Task: estimate the r2SCAN result for Li4Ce3YSe8 in R-3m.
Answer: ΔE to next VB (same spin) 0.00 eV and ΔE to VB top of opposite spin 1.36 eV

Task: estimate the r2SCAN result for TiNiRuRh in Pmmm.
Answer: number of electrons in occupied 4d states per Rh atom 8.3 and barycentre of the filled part of the Rh 4d band referenced to the Fermi energy -3.13 eV

Q: What does r2SCAN give for La8Si5ON14 in P-1?
A: The hole effective mass at 3° from the normal to the bc plane is 0.57 m0 and the hole effective mass m_h* at 3° from [010] is 3.4 m0.

Q: What does r2SCAN give for Y2Pt5B in Cm?
A: The average interband ε₂ between 800 and 2500 nm is 41.

Task: estimate the r2SCAN+rVV10 result for C14H20N2O2 in P21/c.
Answer: formation enthalpy -0.15 eV per atom

Task: estimate the r2SCAN+U result for Rb2CuCl4·2H2O in P42/mnm.
Answer: absolute value of the nuclear quadrupole coupling constant of copper 83.0 MHz, highest pure quadrupole resonance frequency of copper 41.8 MHz, electric field gradient V_zz at O -16.0 ×10²¹ V/m², asymmetry parameter of the electric field gradient at O 0.43, absolute value of the nuclear quadrupole coupling constant of oxygen 9.91 MHz and highest pure quadrupole resonance frequency of oxygen 2.88 MHz

Task: estimate the r2SCAN result for CrRh3S4 in P-43m.
Answer: total magnetic moment per atom 0.00 μB/atom

Q: What does r2SCAN+rVV10 give for FrAuPo2 in P4/mbm?
A: The electron DOS effective mass is 3.0 m0, the CB effective density of states at room temperature is 1.3e+20 per cm³, the gap to the next-higher conduction band is 0.00 eV, the hole mass is 1.0 m0, the hole DOS mass m_dh is 3.3 m0 and the hole effective density of states (Nv) at room temperature is 1.5e+20 per cm³.

Task: estimate the r2SCAN+SOC result for K2Mg3SiAs4 in C222.
Answer: electronic band gap at the r2SCAN+SOC level 1.27 eV

Task: estimate the r2SCAN+rVV10 result for RbAgYBr6 in C2.
Answer: minimum Ag–Br interatomic distance 2.61 Å, minimum Y–Br interatomic distance 2.72 Å and minimum Rb–Br interatomic distance 3.36 Å

Q: What does r2SCAN+U give for Ag5Cr2F12 in C2/m?
A: The formation enthalpy is -1.97 eV per atom.

Task: estimate the r2SCAN result for Na2In(CO3)(PO4) in P21/m.
Answer: elastic shear modulus 19.1 GPa, Young's modulus 50.3 GPa, Poisson ratio 0.32, density 3.29 g/cm³, inverse volume compressibility 39.4 GPa and universal elastic anisotropy index 2.4

Q: What does r2SCAN give for IrSbS in P21/c?
A: The hole effective mass at 4° from the normal to the bc plane is 0.33 m0, the hole effective mass at 4° from the c axis is 0.42 m0 and the m_h* (∥ b) is 0.84 m0.

Q: What does r2SCAN+U give for ZnCoF5 in C2/c?
A: The mean Bader basin volume V_Bader of Zn is 8.7 Å^3, the mean Bader basin volume V_Bader of Co is 7.3 Å^3 and the mean Bader basin volume V_Bader of F is 13.8 Å^3.

Q: What does r2SCAN give for Rh3ZnAl2 in P4/mmm?
A: The atomic volume is 13.2 Å^3/atom.

Task: estimate the r2SCAN result for Na5P3O10 in C2/c.
Answer: electron effective mass along an axis tilted 3 degrees from [101] 0.49 m0 and effective electron mass m*_e (⊥ to that direction) 0.54 m0

Task: estimate the r2SCAN result for MoFe4Ir in F-43m.
Answer: atomic volume 12.6 Å^3/atom

Task: estimate the r2SCAN+rVV10 shifted to the HSE06 gap result for KAuI3 in P21/c.
Answer: refractive index in the long-wavelength limit 3.28, electronic contribution to the dielectric constant 10.7, n at 589 nm 1.97, optical anisotropy Δn in the long-wavelength limit 2.065, birefringence Δn at 589 nm 1.390 and direct absorption onset at α = 1 μm⁻¹ 0.87 eV

Task: estimate the HSE06 result for K2Na2HgSb2 in R-3m.
Answer: theoretical band-gap energy 1.40 eV

Q: What does r2SCAN+rVV10 give for C12H12BN8O4PbRe in P-1?
A: The hole DOS mass m_dh is 6.3 m0, the hole effective density of states (Nv) at room temperature is 4e+20 per cm³ and the E(VB) − E(VB−1) is 0.09 eV.

Task: estimate the r2SCAN result for Pt4InP in P4/mmm (remark: metallic, and in good metals electrons carry most of the heat).
Answer: ratio of bulk to shear moduli (K/G) 3.57, longitudinal sound velocity v_L 4.10 km/s, transverse sound velocity 1.85 km/s, average sound velocity 2.09 km/s, Θ_D 240 K and minimum phonon thermal conductivity 0.65 W/mK

Task: estimate the r2SCAN result for SrAg2Sn2 in C2/m.
Answer: DOS at E_F with SOC 0.32 per eV per atom

Q: What does r2SCAN+rVV10 give for C10H9Cl4N3Pt in P21/m?
A: The number of electrons in occupied 1s states per H atom is 0.6, the VBM-referenced center of mass of the occupied H 1s partial DOS is -6.27 eV, the number of electrons in occupied 3p states per Cl atom is 5.4 and the VBM-referenced center of mass of the occupied Cl 3p partial DOS is -2.26 eV.

Q: What does r2SCAN give for Rh2TaGa in I4/mmm?
A: The elastic modulus c11 is 303 GPa, the elastic modulus c12 is 224 GPa, the elastic modulus c13 is 188 GPa, the elastic modulus c33 is 384 GPa, the elastic modulus c44 is 80.1 GPa and the elastic modulus c66 is 177 GPa.

Q: What does r2SCAN give for SrPdGa2Ge in Cmcm?
A: The elastic shear modulus is 37.5 GPa, the Young's modulus is 96.5 GPa, the Poisson ratio is 0.29, the density is 6.69 g/cm³, the inverse volume compressibility is 75.3 GPa and the universal elastic anisotropy index is 0.41.

Q: What does r2SCAN give for Ac2SiO4(CO3) in P-1?
A: The theoretical lowest direct energy gap with spin–orbit effects is 5.54 eV.

Task: estimate the r2SCAN result for cubic LaH3.
Answer: elastic modulus c11 88.6 GPa, elastic modulus c12 77.5 GPa and elastic modulus c44 85.5 GPa

Q: What does r2SCAN give for Sr2La4Sn3O2 in I4/mmm?
A: The theoretical band-gap energy (incl. SOC) is 0.00 eV.

Task: estimate the r2SCAN+rVV10 shifted to the HSE06 gap result for GaGeS in R-3m.
Answer: n(E ⊥ c) at 589 nm 3.13 and real part of the refractive index for E ∥ c at 589 nm 3.22

Q: What does r2SCAN give for YSc2AuO in P4/mmm?
A: The optical absorption per unit volume of a small spherical particle in water between 400 and 700 nm is 22 μm²/μm³ and the optical absorption per unit volume of a small spherical particle in water between 700 and 1350 nm is 6.4 μm²/μm³.

Q: What does r2SCAN give for La3MgAl in Cmcm?
A: The La 5d projected DOS at the Fermi level (states/eV per La atom) is 0.76, the La 4f projected DOS at the Fermi level (states/eV per La atom) is 0.092 and the Al 3p projected DOS at the Fermi level (states/eV per Al atom) is 0.34.

Q: What does r2SCAN give for Pt3In2Sn in Cmcm?
A: The theoretical band-gap energy (incl. SOC) is 0.00 eV.